compound & symmetry & system & method & remark & result \\
\hline
IrCu & R$\bar{3}$m, No. 166 & (11$\bar{2}$0) slab, 4.0 Å thin film & PET-OMAD-S (machine-learned potential) & - & surface formation energy 2.7 J m-2 \\
KNaTe & Pnma & (001) surface, 18.5 Å film & r2SCAN & - & ionization potential 3.7 eV \\
NaLiTaNbO6 & R3 & - & PBEsol & doubtful: it includes the strain energy of another functional's geometry & mixing energy relative to Li$_2$TaNbO$_6$ and Na$_2$TaNbO$_6$ in the R3 structure 15.57 meV per atom \\
MnNbAs$_2$ & P$\bar{3}$m1, No. 164 & (10$\bar{1}$0) slab, 6.2 Å thin film & PBEsol & - & work function Φ 4.7 eV \\
LaCo2Ni2Zn & Ama2 & - & SCAN & - & N(E) within ~0.4 eV of E$_F$ 0.690 states/eV per atom; spin polarisation in the vicinity of the Fermi level -44.31 %; largest local magnetic moment (spin contribution) 1.545 μB \\
AgGaSeTe & P3m1, No. 156 & (11$\bar{2}$0) slab, 3.8 Å thin film & PBEsol & - & average distance from each atom to its closest neighbor 2.497 angstrom; extent of the slab's atomic coordinates along the surface normal 3.088 angstrom; shortest interatomic distance d$_{min}$ 2.453 angstrom \\
HfSSe & P3m1, No. 156 & 2D slab, 2-layer stack & HSE06@PBE & - & electron affinity (EA) 4.7 eV \\
MgZnTe$_2$ & R3m, No. 160 & (11$\bar{2}$0) slab, 6.6 Å thin film & PBEsol & - & average distance from each atom to its closest neighbor 2.637 angstrom; extent of the slab's atomic coordinates along the surface normal 4.911 angstrom; shortest interatomic distance d$_{min}$ 2.577 angstrom \\
Ag$_2$HgSiTe$_4$ & I$\bar{4}$2m, No. 121 & - & LDA & doubtful & arithmetic mean of the Voigt and Reuss shear moduli 15.68 GPa; isotropic Young's modulus in the Voigt–Reuss–Hill (VRH) scheme 42.95 GPa; elastic stiffness c11 67.45 GPa; elastic stiffness c12 48.52 GPa; elastic stiffness c13 48.87 GPa; elastic stiffness c33 66.37 GPa \\
Ga$_3$AlAs$_4$ & P3m1, No. 156 & V$_\text{As}^{×}$ defect (site 1 of 4), 32-atom supercell & r2SCAN & - & mean radial shift ⟨Δr⟩ of the defect's first neighbours (negative if inward) -0.150 angstrom; maximum displacement of a host atom from its unrelaxed position 0.514 angstrom \\
SnPtS$_2$Se$_2$ & P3m1, No. 156 & Se$_\text{Sn}^{×}$ defect, 24-atom simulation cell, with respect to the elemental phases & optB88-vdW & doubtful: it includes the strain energy of another functional's geometry & E$_{form}$ 2.1 eV \\
CdI2-type VTe$_2$ & - & 2D slab, 3-layer stack & r2SCAN+rVV10 & - & net spin moment 0.4 μ_B/atom \\
MgCdGe$_2$As$_4$ & I$\bar{4}$, No. 82 & - & PET-OMat-S (machine-learned potential) & - & bulk elastic modulus 50 GPa \\
Ge$_3$Sb$_2$Se$_2$STe$_3$ & Cm, No. 8 & - & SCAN & doubtful: it includes the strain energy of another functional's geometry & ΔH$_f$ -0.1 eV/atom \\
Al$_4$AsP$_3$ & P$\bar{4}$3m, No. 215 & V$_\text{Al}^{×}$ defect, 32-atom supercell & PBE & doubtful: the moment doesn't fit the electron count, so bands are partly filled on this k-mesh & net spin magnetisation per cell 1.889 μB; largest local magnetic moment (spin contribution) 0.168 μB \\
MgZnO$_2$ & C2/m, No. 12 & (100) slab, 12.9 Å thin film & PBE & - & surface formation energy 0.7 J m-2 \\
Ga$_3$AsP$_2$ & Cmc2$_1$, No. 36 & - & PBE & doubtful: it includes the strain energy of another functional's geometry & ΔH$_f$ -0.4 eV/atom \\
In$_2$SeS & Cm, No. 8 & - & PBE+D3(BJ) & - & mean layer spacing 8.162 angstrom \\
SnGe3 & P63mc & - & PBE & - & N(E) within ~0.4 eV of E$_F$ 0.098 states/eV per atom \\
PtNiGe & Pmmn & (100) surface, 7.0 Å film & PBE & - & N(E) within ~0.2 eV of E$_F$ 0.703 states/eV per atom \\
TiCrN$_2$ & P4/mmm, No. 123 & Mn$_\text{Cr}$ defect, 1 of 8 replaced & r2SCAN & - & unit cell dimension a 2.983 angstrom; unit-cell parameter c 4.190 angstrom; average distance from the impurity site to the 6 nearest atoms 2.147 angstrom; volume change per atom 0.532 % \\
wurtzite GaSb & P6$_3$mc, No. 186 & (11$\bar{2}$0) slab, 8.6 Å thin film & LDA & doubtful: it includes the strain energy of another functional's geometry & surface formation energy 0.6 J m-2 \\
Ti$_3$VAl$_2$C$_2$ & P3m1, No. 156 & Mn$_\text{Ti}$ defect (site 3 of 3), 1 of 12 replaced & PET-OMat-S (machine-learned potential) & - & substitution energy 1.2 eV \\
NbWSi$_4$ & Cmmm, No. 65 & - & PET-OMat-S (machine-learned potential) & - & bulk elastic modulus 190 GPa \\